compound; space group; case; method; remark; result
SnPb₄Se₅; R3̄m, no. 166; -1.2% uniaxial strain along [1-100]; HSE06 hybrid DFT; -; calculated smallest direct gap 0.544 eV
SnGe₂C₄Si; I4̄2m, no. 121; -; DFT (PBEsol); -; volume 12.4 Å³/atom
C₁₈H₁₂N₄; P1̄, no. 2; -; r2SCAN+D3(BJ); doubtful: the cell isn't fully relaxed; mean electron mass 1.35 m_e
Ga₃InAlN₅; R3m, no. 160; -; DFT-LDA; -; mean electron mass 0.26 m_e
Sc₆S₂OSe₆; Imm2, no. 44; -1.2% biaxial strain in the (001) plane; DFT (PBEsol); -; "energy relative to the unstrained cell 0.660 meV/atom; mean in-plane stress, positive in tension -0.303 GPa"
Zn₂Cd₂S₃Se; Pmm2, no. 25; -; DFT (PBEsol); -; "lowest optical phonon at the zone centre (negative if imaginary) 48.60 cm⁻¹; onset of strong absorption (10 per μm) 2.845 eV; reflectance at 589 nm 22.68 %; refractive index at 589 nm 2.801; extinction coefficient at 589 nm 0.205; refractive index at 193 nm 2.039"
Nb₃Zr₂W₃; Immm, no. 71; -; DFT (PBEsol); -; bulk modulus 181 GPa
AsTe; Fm3̄m, no. 225; -; SCAN; -; "density of states within about 0.2 eV of the Fermi level 0.484 states/eV per atom; mean Fermi velocity 16.28 10⁵ m/s"
BaLi₂Ga; R3̄m, no. 166; -; r2SCAN+D3(BJ); -; "density of states within about 0.2 eV of the Fermi level 0.702 states/eV per atom; mean Fermi velocity 3.926 10⁵ m/s"
LaMnO₃; Pnma, no. 62; -; HSE06 hybrid DFT; -; net moment 0.80 μB/atom
Nb2Co3Mo; R-3m; -; DFT (PBEsol); -; "density of states within about 0.2 eV of the Fermi level 1.161 states/eV per atom; shear modulus (Hill average) 111.4 GPa; Young's modulus (Hill average) 291.3 GPa; elastic constant C11 407.8 GPa; elastic constant C12 157.6 GPa; elastic constant C13 176.4 GPa"
Rh4NiAl5; P4/mmm; -; DFT (PBEsol); -; volume 12.9 Å³/atom